Computed values

Ba$_{2}$HgO$_{3}$ (space group R-3m) by GGA-PBEsol => bulk elastic modulus 62 GPa
MgO$_{6}$Sc$_{2}$Si (space group R-3) by GGA-PBEsol => bulk elastic modulus 151 GPa
CdCsP (space group P6$_{3}$/mmc) by GAM => bulk elastic modulus 25 GPa
N$_{3}$ScY$_{2}$ (space group Immm) by GGA-PBEsol => bulk elastic modulus 181 GPa
CuPt$_{2}$W (space group P4/mmm) by SevenNet-l3i5 (machine-learned potential) (remark: doubtful: it relaxed to a cell whose proportions differ from the given one's by over 8%) => bulk elastic modulus 219 GPa
SSe$_{7}$Ti$_{3}$W (space group P3m1) by rVV10 => bulk elastic modulus 42 GPa
IrRhRuTa (space group Pmmm) by GGA-PBEsol => bulk elastic modulus 319 GPa
AlCuIrPt (space group F-43m) by N12 => bulk elastic modulus 223 GPa
ScPtNiCu (space group Pmmm) by SevenNet-0 (machine-learned potential) => bulk elastic modulus 140 GPa
HgS$_{3}$SeZn$_{3}$ (space group R3m) by Stillinger-Weber (force field) => bulk elastic modulus 86 GPa
half-Heusler AsHfRh by GGA-PBEsol => bulk elastic modulus 167 GPa
AgAl$_{3}$Ru$_{4}$Ti$_{2}$ (space group P4mm) by PET-OMat-S (machine-learned potential) => bulk elastic modulus 156 GPa
Mg2Zn3O5 (space group I-4m2) by GGA-PBEsol => bulk elastic modulus 135 GPa
BO$_{3}$Sr (space group P1) by MACE-MPA-0 (machine-learned potential) => bulk elastic modulus 57 GPa
Ag$_{2}$Rb$_{2}$SeTe (space group P-6m2) by PET-MAD-S 1.6 (machine-learned potential) => bulk elastic modulus 28 GPa
RuTaTiW (space group F-43m) by GGA-PBEsol => bulk elastic modulus 248 GPa
beta-zirconium monosilicide by PET-OMAD-S (machine-learned potential) => bulk elastic modulus 133 GPa
GaLaNY$_{2}$ (space group P4/mmm) by GGA-PBEsol => bulk elastic modulus 86 GPa
Al$_{3}$NP$_{2}$ (space group Imm2) by DFT-LDA => bulk elastic modulus 115 GPa
Mn$_{5}$Pd (space group P4/mmm) by GGA-PBEsol (remark: doubtful) => bulk elastic modulus 164 GPa
Al$_{2}$Ir$_{2}$NiTa$_{3}$Zn (space group Amm2) by MACE-MPA-0 (machine-learned potential) => bulk elastic modulus 203 GPa
CdZnHg2SeTe3 (space group Cm) by PET-OMAD-S (machine-learned potential) => bulk elastic modulus 44 GPa
TiRuIrIn (space group F-43m) by PET-OMAD-S (machine-learned potential) => bulk elastic modulus 214 GPa
rock salt cesium bromide by DFT-LDA => bulk elastic modulus 17 GPa [experimental value: CsBr (B2 (CsCl-type), Pm-3m): bulk modulus 15.7 GPa]